First-principles data

Compound, Space group, System, Method, Remark, Result, measured
CsNa2LaBi2, Pbcm, -, r2SCAN, -, magnetic moment 0.00 μB/atom, -
CaAlC2, P1, -, r2SCAN+rVV10, -, theoretical minimum direct energy gap 0.39 eV, -
NiMnAl2O6, R3, (01-12)-oriented surface, r2SCAN, may be polar, surface energy σ 1.64 J/m^2, -
CaCu3O4, P4/mmm, -, r2SCAN+U+rVV10, -, heat of formation -1.38 eV per atom, -
Mn2Al9, Amm2, -, r2SCAN, -, elastic shear modulus 63 GPa; Young's modulus (Y) 154 GPa, -
CaNi3GeO8, R-3m, -, r2SCAN, -, maximum atomic magnetic moment μ_max 0.81 μ_B; magnetic polarization J 0.00 T; magnitude of the spin polarisation of the Fermi-level density of states 64 %; min(E_non-FM) − EFM -4 meV per magnetic atom, -
Lu2CuFeO5, R3m, -, r2SCAN+U, -, atomic volume 13.2 Å^3/atom, -
ZnWO3, C2/c, -, r2SCAN+U, -, atomic volume 11.2 Å^3/atom, -
Be4SiO3N2, I-4m2, -, r2SCAN, -, heat of formation -2.31 eV per atom, -
Rb2Au3In, Pmma, -, r2SCAN, -, magnetic moment 0.00 μB/atom, -
SmAlSF4, C2/m, -, r2SCAN+rVV10, 4f levels left out, theoretical minimum direct energy gap 2.95 eV, -
BaNdCuO2(BO3), P4bm, -, HSE06, 4f levels left out, theoretical electronic band gap 2.83 eV, -
Hf5CuAs3, P63/mcm, -, r2SCAN, -, atomic volume 17.6 Å^3/atom, -
AlTaWO7, P21/c, -, r2SCAN+rVV10, -, atomic volume 10.7 Å^3/atom, -
ZnSc2CrO6, P-1, -, r2SCAN+U, -, theoretical density 4.53 g/cm³; E_hull (compound itself excluded from the hull) 61 meV per atom, -
NH4CuF3, Pna21, -, r2SCAN, -, maximum atomic magnetic moment μ_max 0.73 μ_B; magnetic polarization J 0.00 T; min(E_non-FM) − EFM -46 meV per magnetic atom, -
Mg4HfN4, P-1, -, r2SCAN, -, heat of formation -1.15 eV per atom, -
FeSc2Te4, Pm, -, r2SCAN+rVV10, -, heat of formation -0.96 eV per atom, -
V2O5, C2/m, -, r2SCAN+rVV10, -, heat of formation -2.46 eV per atom, V2O5 (Pmmn): formation enthalpy -373 kcal/mol (298 K)
Mn2GeO4, Pnma, (100) surface, r2SCAN+U, -, ionization potential (IP) 4.43 eV, -
Li3As, P63/mmc, -, HSE06, -, theoretical minimum direct energy gap 2.54 eV, -
AlB, C2/m, -, r2SCAN, -, atomic volume 11.0 Å^3/atom, -
CdBe2O3, P42/mnm, -, r2SCAN, -, theoretical density 5.18 g/cm³; E_hull (compound itself excluded from the hull) 108 meV per atom; atomization energy per atom 5.16 eV per atom, -
Fe3CrO8, Cmmm, -, r2SCAN, -, theoretical electronic band gap 0.00 eV, -
AgH2F3, C2/c, (010)-oriented surface, r2SCAN, -, surface energy σ 0.32 J/m^2, -
Hf3P2S3, P3m1, -, r2SCAN+rVV10, -, magnetic moment 0.00 μB/atom, -
Sr2PtPI, R3m, -, r2SCAN+rVV10, -, elastic shear modulus 27 GPa; Young's modulus (Y) 67 GPa, -
BaCoN, Cmcm, -, PBEsol, -, heat of formation -0.46 eV per atom, -
SrFe4V2O12, R3m, -, r2SCAN+U, -, heat of formation -2.13 eV per atom, -
CaMgCo2Cu2, Imm2, "double counting: fixed, bands: pbesol, kelvin: 600", "PBEsol+DMFT at 600 K with a fixed double counting, paramagnetic", -, DMFT spectral gap in the paramagnetic state 0.0 eV; DFT+DMFT mass enhancement factor 2.13; DMFT electronic specific heat coefficient per formula unit 54.9 mJ/(mol K²); largest persistent on-site moment along one axis in the paramagnetic DMFT solution 0.77 μ_B; maximum root-mean-square z component of the instantaneous local moment in DMFT 1.50 μ_B, -
Ge2O(BO3)2, Cm, -, "r2SCAN, harmonic", -, "minimum optical phonon frequency at q = 0 (r2SCAN, imaginary given as negative) 90 cm-1; highest Γ-point phonon frequency without LO-TO splitting (r2SCAN) 1396 cm-1; lowest phonon frequency at cell-doubling wave vectors from r2SCAN (negative values denote imaginary modes) 7 cm-1; r2SCAN most negative phonon frequency (0 if no imaginary modes) 0 cm-1; maximum phonon frequency (r2SCAN) 1448 cm-1; first moment of the normalized r2SCAN phonon density of states 552 cm-1", -
Cu5O4, P-1, -, r2SCAN+U, -, theoretical density 6.49 g/cm³; E_hull (compound itself excluded from the hull) 43 meV per atom, -